PBEsol ΔSCF on r2SCAN+rVV10 geometries run on bare Ir(111) surface, C atom (in C5H7CuO2; bonded to H and 2 C) of the adsorbed product of the step Cu(acac)2 → Cu(acac)* + acac*, 0.98 nm⁻² coverage (remark: not checked against measurements; the product may have lower forms; the hole is probably overscreened in this small cell; a charge-transfer final state, so the main line may lie higher) finished: shift in C 1s core ionisation energy (binding energy plus adsorbate-free surface work function) relative to carbon attached to 4 H in CH4 gas = -1.22 eV
r2SCAN+rVV10 run on bare GaAs(110), etch step (*As)2(*AsH)GaBr → the surface without it + GaBr(g) (GaBr leaving; once the site has reacted with 1 HBr), 1.35 nm² cell finished: zero-point energy correction to ΔE_rxn, products separated = -0.06 eV
CCSD(T)//ωB97X-D3(BJ) run on the gas-phase protolysis IrHF5 + H2 → IrH2F4 + HF (remark: the same calculation in ωB97M-V missed its lab check on transition metals' reaction enthalpies; a species has a lower, rearranged form; strong spin-orbit coupling is left out) finished: enthalpy of reaction at 298 K = -175.3 kJ mol⁻¹
HSE06-D3(BJ)//r2SCAN+rVV10 with a ωB97M-V cluster correction run on Si(100)-(2×1) slab fully Br-capped at the dimers, one Br per dimer atom, etch step (*Si)2(*SiBr)SiBr + H(g) → (*Si)(*SiBr)SiHBr + *Si• (H• breaking the Si-Si back bond), 1.18 nm² slab cell (remark: not checked against measurements) finished: E_ads before reaction (negative = bound) = 0.00 eV, reaction energy relative to the separated reactants = -0.78 eV
r2SCAN run on am-Ga2O3, O atom (bonded to 3 Ga; 2.76 Å from the defect) at an O vacancy (charge +2; the missing O was bonded to 3 Ga; nearest metals Ga at 1.7 Å, Ga at 2.0 Å, Ga at 2.8 Å, Ga at 3.3 Å and Ga at 3.3 Å) (remark: not checked against measurements; a learned potential made the glass; includes a lasting rearrangement of the glass; without the cell's charged background, about 0.2 eV higher per unit of positive charge; with the core hole its sign may differ) finished: O 1s binding energy shift in the initial-state approximation, relative to the O mean in the pristine film = -0.52 eV, defect-induced initial-state shift in the O 1s binding energy of the same atom = 0.23 eV
HSE06 ΔSCF on r2SCAN+rVV10 geometries run on hydroxylated alpha-phase Al2O3 (0001) with 15.3 × 10¹⁴ bridging OH groups per cm², Cl atom (bonded to Nb; accepting an H bond from O; one of 5 alike) of intact adsorbed NbCl5, 0.73 nm⁻² coverage (remark: its lab check passed, but had no case like this; a bond of the surface opens) finished: Cl 2p3/2 binding energy (referenced to the vacuum level of the adsorbate-free surface, calibrated to one measured line) = 203.14 eV
harmonic transition-state theory on r2SCAN+rVV10//rev-vdW-DF2 run on transfer of one bromine atom from ScBr3* to the surface, leaving ScBr2*, on Al/Sc-terminated Al3Sc(111) at an initial coverage of 16.4 Al* per nm², slab cell with a surface area of 1.16 nm² (remark: the same calculation in rev-vdW-DF2 missed its lab check on clean surfaces' barriers; the surface itself rearranges; the barrier may be too high, as the path starts above the reactants' lowest state; may be too fast, as any rise to the separated fragments isn't counted) finished: log₁₀ of the forward rate constant k_f (s⁻¹) at 200 °C = 4.0, log₁₀ of the forward rate constant k_f (s⁻¹) at 300 °C = 5.5, log₁₀ of the forward rate constant k_f (s⁻¹) at 400 °C = 6.6
HSE06 run on monoclinic hafnium oxide, nearest-neighbor S_O–Nb_Hf pair, charge 0, spin 1/2, on the O site with 3 Hf at a mean 2.08 Å, about C1 symmetry, nucleus: Hf with 7 O at 2.04 to 2.23 Å, 3.49 Å from the atom with the most spin (remark: hardly checked against measurements for such a metal; the isotropic part lacks core polarization) finished: isotropic hyperfine coupling constant of ¹⁷⁷Hf = 12.2 MHz, ¹⁷⁷Hf dipolar HFC A_dip (A∥ = A_iso + 2A_dip) = 0.44 MHz
rev-vdW-DF2 run on O elimination from adsorbed RhO(chd), giving Rh(chd)* and O*, on Rh(100), chd: 1,3-cyclohexadiene (remark: this method missed its lab check) finished: activation energy from the adsorbed reactant = 0.21 eV
LDA run on layered hexagonal (held flat) Al0.75Sc0.25N with Ti on 8.33% of the cation sites and C on 8.33% of the anion sites, stress-free, one quasi-random Al32Sc12Ti4C4N44 cell (remark: not checked against measurements) finished: a = 3.397 Å, lattice parameter c = 4.232 Å
r2SCAN run on amorphous multicomponent oxide with In, Ga and Zn cations in a mole ratio of 2:1:2, O atom (bonded to 2 In and 2 Zn; 2.63 Å from the defect) at an O vacancy with one H 2.3 Å away (charge -1; as H on metal; the missing O was bonded to 2 In and 1 Zn; the metals nearest to the vacant site are In at 1.6 Å, In at 1.8 Å, Zn at 2.3 Å, Zn at 2.8 Å and Zn at 3.3 Å) (remark: not checked against measurements; a learned potential made the glass; metals trap two of the electrons, and in HSE06 such forms are almost never as stable as charge +1; without the cell's charged background, about 0.2 eV higher per unit of positive charge; with the core hole its sign may differ) finished: O 1s binding energy shift in the initial-state approximation, relative to the O mean in the pristine film = 0.01 eV, defect-induced initial-state shift in the O 1s binding energy of the same atom = 0.17 eV
r2SCAN molecular dynamics run on gallium antimonide (GaSb) (F-43m), primary knock-on antimony atom, [0.17 -1 0.01] recoil in a 144-atom cell at 0 K, 4-fold Ga coordination, launched 48° from the vector to a bonded neighbour, initial line of flight passing 1.8 Å from the Ga atom 4.8 Å ahead (remark: not checked against measurements) finished: stored energy E_stored of the relaxed displacement damage from a primary knock-on atom of 15.7 eV = 1.41 eV, stored energy E_stored of the relaxed displacement damage from a primary knock-on atom of 17.2 eV = 3.03 eV, stored energy E_stored of the relaxed displacement damage from a primary knock-on atom of 18.8 eV = 6.35 eV, stored energy E_stored of the relaxed displacement damage from a primary knock-on atom of 20.6 eV = 6.47 eV
r2SCAN run on ditungsten nitride (W2N) (I41/amd), freestanding (100) thin film (t = 0.21 nm), 1-atomic-layer slab, [010] transport direction, 300 K (remark: not checked against measurements; magnetic here, unlike the bulk, perhaps spuriously) finished: G_ball/W (ΔE_F = -0.2 eV) = 1.90 G₀/nm, G_ball/W (ΔE_F = -0.1 eV) = 1.76 G₀/nm, G_ball/W (ΔE_F = +0.1 eV) = 1.89 G₀/nm, G_ball/W (ΔE_F = +0.2 eV) = 1.80 G₀/nm
PBEsol at r2SCAN's lattice run on baddeleyite (zirconia), nearest-neighbor Ge_Zr–C_O pair, charge state +2, 3-fold coordinated O site, C1 symmetry finished: mean separation of the defect's carbon atom from 2 neighbouring oxygen atoms = 1.286 Å
HSE06 on r2SCAN geometries run on amorphous multicomponent oxide with In, Ga and Zn cations in a mole ratio of 4:1:1, O atom (bonded to 2 In, 1 Ga and 1 Zn; 3.65 Å from the defect) at an O vacancy (charge +2; the missing O was bonded to 2 In and 1 Ga; nearest metals In at 2.5 Å, Ga at 2.6 Å, In at 2.6 Å, In at 3.2 Å and In at 3.5 Å) (remark: such values missed their lab check; a learned potential made the glass; the sign means little, as η is near 1) finished: nuclear quadrupole coupling constant C_Q of ¹⁷O = 1.71 MHz
LAK on r2SCAN geometries run on amorphous Ga-Zn oxide (Ga:Zn = 2:1), O atom (bonded to 3 Ga and 1 Zn; to 2 Ga and 1 Zn without the defect; 3.30 Å from the defect) at interstitial H (charge -1; as H on metal; nearest metals Zn at 1.6 Å, Ga at 1.9 Å, Ga at 2.9 Å, Ga at 2.9 Å and Ga at 3.0 Å) (remark: such values missed their lab check; a learned potential made the glass; usually not the lowest form at this charge) finished: nuclear quadrupole coupling constant C_Q of ¹⁷O = -3.83 MHz
HSE06 run on aluminum nitride (AlN), Zr_Al, charge 0, spin 1/2, about Cs symmetry, nucleus: N with 3 Al at 1.87 Å and 1 Zr at 2.22 Å, 2.22 Å from the atom with the most spin finished: smallest-magnitude principal value of the ¹⁴N hyperfine tensor = 0.43 MHz, ¹⁴N A-tensor eigenvalue of intermediate magnitude = -4.17 MHz, largest-magnitude principal value of the ¹⁴N hyperfine tensor = -4.47 MHz, core polarisation term of the ¹⁴N isotropic HFCC = -0.56 MHz
HSE06-D3(BJ)//r2SCAN+rVV10 run on β-phase ZrF4(100), ligand transfer F* + In(CH3)3 → CH3* + InF(CH3)2, which hands CH3 to a top Zr atom (originally bonded to 6 F), 1.54 nm² slab cell (remark: r2SCAN+rVV10 missed its lab check on barriers; a lower path may exist; a more strongly bound state lies off this path) finished: maximum energy climb along the path through desorption, from any state to a later one = 2.13 eV
harmonic transition-state theory on rev-vdW-DF2 run on reaction SiH3Cl* → SiH3* + Cl* on Si-terminated tetragonal MoSi2(112) precovered with 9.7 CO per nm², slab cell with a surface area of 1.24 nm² (remark: this method missed its lab check on clean surfaces' barriers; the layer has a lower arrangement that the search missed; the surface itself rearranges; counts from the reactant's rearranged layer; the top may be too high, as its layer is in a higher form than the reactant's; may include a further rebuilding of the surface; only an estimate, as no saddle converged) finished: log₁₀ of the reaction probability per gas-surface collision at 300 °C, without blocking by the layer = -18.6
a mean-field microkinetic model on r2SCAN+rVV10//rev-vdW-DF2 (worse than guessing on published processes) run on tungsten thermal ALD on the W(110) surface by alternating WCl5 and CH3CH(CH3)OH pulses, doses: 10 Pa for 2 s then 100 Pa for 10 s, with 5 s purges (remark: this model missed its lab check; no growth of W, with solid WCl2 favoured; that may be false, as this functional puts deposition too far uphill) finished: net growth per cycle of tungsten at a deposition temperature of 300 °C = 0.00 atoms/nm²
r2SCAN run on P substituting for Ru at the Σ3 (112)[1-10] symmetric tilt grain boundary in CsCl-type RuAl, one solute atom per 0.87 nm² (remark: not checked against measurements; the host has moments that may be an artifact) finished: segregation energy at the most stable site, relative to a substitutional site in bulk RuAl (negative = favorable segregation) = -0.93 eV
harmonic transition-state theory on rev-vdW-DF2 run on Ta(CH3)3Cl2* → Ta(CH2)(CH3)2Cl2* + H* on Ta-precovered, Al-terminated Al3Ta(110) (17.9 Ta/nm²), slab cell with a surface area of 1.4 nm² (remark: this method missed its lab check on clean surfaces' barriers; may be too fast, as any rise to the separated fragments isn't counted) finished: log10 of the probability of reaction per surface impingement from the gas at 300 °C = 0.0
rev-vdW-DF2 run on Ru(CH2CHCHCH2)(CO)3 adsorbed on Ru(0001) with an O precoverage of 10.1 nm⁻², slab cell with a surface area of 1.59 nm² (remark: a ligand is bound by another atom than usual) finished: net Bader charge of the adsorbate = -0.10 e, Δφ on adsorption = -0.82 eV, highest harmonic vibrational frequency of the adsorbate = 3128 cm-1
BEEF-vdW on rev-vdW-DF2 geometries run on clean nickel (111) surface, ordered monolayer of the phosphonic acid C12H27O3P (R-PO(OH)2 → RPO3H* + ½ H2, R = dodecyl), surface density 3.85 molecules per nm², 1 in each cell (remark: not checked against measurements; uncertain by about 0.2 μB) finished: spin moment of the ferromagnetic slab after coating minus that before = 0.2 μB per molecule
HSE06 on r2SCAN geometries run on Sn-doped BAs (F-43m, 5.7×10²⁰ cm⁻³, 1.56% of B sites substituted), regularly spaced neutral dopants, constrained to the pristine r2SCAN cell, no SO coupling (remark: this method missed its lab check) finished: theoretical bandgap shift of the undoped host with the same number of added electrons and a uniform compensating background = -0.019 eV, m*_opt (undoped host + jellium, same electron concentration) = 0.323 m_e, unscreened free-carrier plasma energy of the undoped crystal with as many electrons and a uniform neutralising background = 1.56 eV
RPBE at r2SCAN's lattice run on HZO (HfZrO4) (Pc), S_O, polar orthorhombic phase, Hf and Zr in alternate (001) planes, charge 0, at a 3-fold site of O, C1 symmetry, atom: the defect's S, with 2 Hf, 2 Zr and 5 O as neighbours finished: largest wavenumber from the one-atom partial Hessian (rest of the lattice frozen) = 500 cm-1
r2SCAN run on germanium (Ge), nearest-neighbor S_Ge–C_Ge pair, at the measured lattice, charge 0, C3v symmetry, local vibrational mode: the highest of 2, 2-fold degenerate finished: ω_harm = 680 cm-1, harmonic frequency calculated in the 64-atom host supercell with one k-point = 693 cm-1, harmonic LVM frequency (defect carbon as ¹³C instead of ¹²C) = 655 cm-1
rev-vdW-DF2 run on elementary step SiH3Cl* → SiH2Cl* + H* on NiSi2(111) (Si termination) with CH2CHCH2 pre-adsorbed at 5.2 per nm², slab cell with a surface area of 1.15 nm² (remark: not checked against measurements; the surface itself rearranges; the layer has a lower arrangement that the search missed; the search may have missed a lower arrangement of the layer) finished: reaction energy at infinite separation of the adsorbed species = -0.68 eV
r2SCAN run on α-quartz germanium dioxide, nearest-neighbor V_Ge–P_Ge pair, charge -1, C1 symmetry, atom: the defect's O, with 1 O and 1 Ge as neighbours (remark: further local modes may be missing) finished: O–O–Ge bond angle = 109 degrees
rev-vdW-DF2 run on clean gold (111) surface, ordered monolayer of the amine C18H39N (R-NH2 → RNH2*, R = octadecyl), surface density 4.58 molecules per nm², 1 in each cell (remark: not checked against measurements; without the herringbone reconstruction) finished: SAM formation energy per molecule vs the unfunctionalized surface and gas-phase precursor (negative if exothermic) = -1.89 eV, areal reaction energy ΔE/A (uncoated surface and gas as reference, ΔE < 0 favorable) = -8.7 eV/nm², work function Φ of the uncoated substrate = 5.44 eV
HSE06 run on 4H-silicon carbide, nearest-neighbor N_C–As_Si pair, lowest-energy configuration for each charge state (remark: not checked against measurements) finished: lowest principal elastic dipole moment at charge 0 (positive sign: defect expands the lattice) = 0.1 eV, intermediate principal elastic dipole component, charge 0 (sign convention: positive = expansive) = 1.5 eV, largest eigenvalue of the defect force-dipole tensor at charge 0 (positive when the defect expands the lattice) = 21.2 eV
r2SCAN run on nitrogen substituting for oxygen near the interface of amorphous HfO2 on amorphous In2O3, 2.3 Å into the a-In2O3 from interface 1 (remark: one site in one model; one charge is only metastable; the glass itself may hold the carrier; includes a wider rearrangement of the stack; its depth differs with its charge; the same calculation in HSE06 missed its lab check) finished: Fermi level above the amorphous In2O3 VBM at which charge states +6 and +5 have equal formation energy = -0.17 eV